Calculations on the (010) surface of SrSbS2I [P21/m] (15.7 Å film) with TASK yield an electron affinity of 2.78 eV.
With PBEsol, we obtain for the AlFeMnTi (110) surface [F-43m] (4.1 Å thick film) (remark: doubtful) a calculated electronic band gap of 0.00 eV.
With LAK, we obtain for SnSc2MgSi [Pmc21] a mean atomic volume of 21.3 Å³ per atom.
With mBEEF, we obtain for a 2D sheet of Mo4Se7S [R3m] (1L nanosheet) (remark: doubtful) an electron affinity of 4.01 eV.
With HSE06, we obtain for neutral O_{i} in Co6HfAs4 [P-6m2] (33-site supercell, all Δμ = 0 relative to the elemental phases) (remark: doubtful: it includes the strain energy of another functional's geometry) a defect formation energy of 1.84 eV.
With PBEsol, we obtain for Co_{Cr} in chromium gallium carbide MAX phase [P63/mmc] (1-in-16 replacement) a substitution energy of 0.59 eV.
With r2SCAN+rVV10, we obtain for Mo_{Pt} in Al3Pt2 [P-3m1] (1-in-18 replacement) a density of states within about 0.4 eV of the Fermi energy of 0.265 states/eV per atom.
With PET-MAD-S 1.6 (machine-learned potential), we obtain for Sc_{Nb} in VNbGe2Sb2 [P4mm] (1-in-4 replacement) a substitution energy of -0.56 eV.